DFT results

Within DFT-LDA, the (11$\bar{2}$0) surface of yttrium aluminum oxide YAlO$_{3}$ (space group R$\bar{3}$c, No. 167) (10.6 Å film) (remark: doubtful: it includes the strain energy of another functional's geometry) is found to have a surface formation energy of 1.77 J/m2.

O$_{4}$SiTi (space group Cmmm, No. 65) was studied in DFT (PBE) (remark: doubtful: it includes the strain energy of another functional's geometry), where its enthalpy of formation equals -2.70 eV/atom.

Within DFT (PBE), the (11-20) surface of Ge3C (space group R3m) (7.2 Å film) is found to have a DOS near E$_{F}$ (about ±0.2 eV) of 0.232 states/eV per atom.

MoReS$_{8}$TiW (space group Pmm2, No. 25) was studied in DFT (PBE) (remark: doubtful: it includes the strain energy of another functional's geometry), where its enthalpy of formation equals -0.86 eV/atom.

The (11$\bar{2}$0) surface of titanium tungsten nitride TiWN$_{2}$ (space group P$\bar{6}$m2, No. 187) (7.1 Å film) was studied in DFT (PBEsol), where its mean distance to the closest neighbouring atom equals 2.066 angstrom, its height difference between the highest and lowest nuclei in the film equals 5.575 angstrom and its minimum nearest-neighbour distance equals 1.983 angstrom.

The (110) surface of TaC (space group F-43m) (8.5 Å film) was studied in WC, where its computed bandgap equals 0.00 eV.

Within DFT (PBE), the (11$\bar{2}$0) surface of magnesium cadmium zinc oxide MgCdZnO$_{3}$ (space group P3m1, No. 156) (6.3 Å film) is found to have a mean distance to the closest neighbouring atom of 1.988 angstrom, a height difference between the highest and lowest nuclei in the film of 5.252 angstrom and a minimum nearest-neighbour distance of 1.913 angstrom.

A neutral hafnium vacancy (V$_{\mathrm{Hf}}$) (site 1 of 2) in ordered Hf$_{0.75}$Zr$_{0.25}$O$_{2}$ (space group I$\bar{4}$2m, No. 121) (24-atom cell, from the pure elements) was studied in DFT-LDA (remark: doubtful: it includes the strain energy of another functional's geometry), where its formation energy E$_{f}$ equals 13.95 eV.